Simulation summary

| compound | space group | system | method | remark | result |
|---|---|---|---|---|---|
| K3TcN3 | P21/c | - | r²SCAN | - | calculated band gap 1.5 eV |
| Co5Ta4 | I4/mmm, no. 139 | - | r²SCAN | - | largest local moment 1.30 μB; μ_0M 0.40 T; absolute value of the spin polarization at E_F 25 %; energy by which FM order is favored over the best competing order 8 meV per magnetic atom |
| Mg3Mn4Si4 | Immm | (121) surface | r²SCAN | - | work function Φ 4.2 eV |
| Ni2Se | Cmcm, no. 63 | - | r²SCAN | the magnetic order is undecided | magnetic moment 0.0 μB/atom |
| Sn2Zn3Rh2 (10-10) surface | P63/mmc, no. 194 | - | r²SCAN | - | work function Φ 4.3 eV |
| AlCa3N3 (100) surface | P21/c, no. 14 | - | r2SCAN+rVV10 | - | ionization potential 2.3 eV |
| CaGeF6 | Fm-3m, no. 225 | - | r²SCAN | - | density 2.85 g/cm^3; E_hull (compound itself excluded from the hull) 7 meV/atom; atomisation energy per atom 4.70 eV/atom |
| Na3Sr2SbO6 | C2/m | (131) surface | r²SCAN | - | E_surf 0.6 J/m2 |
| Sn2Ti5N3 | R-3m, no. 166 | isolated O impurity | r²SCAN | - | E_sol(O_N) -4.57 eV; N-site substitutional solution enthalpy of O at solute saturation 0.33 eV; change in supercell volume on replacing one nitrogen atom with oxygen -0.4 Å^3 |
| Sn2K2Se5 | C2/c, no. 15 | - | r2SCAN+rVV10 | - | formation energy per atom -0.9 eV/atom |
| Nd5TeSe4 | C2/m | - | r2SCAN+rVV10 | - | formation energy per atom -2.0 eV/atom |
| Nb5W2 | R-3m | - | r²SCAN | - | formation energy per atom 0.0 eV/atom |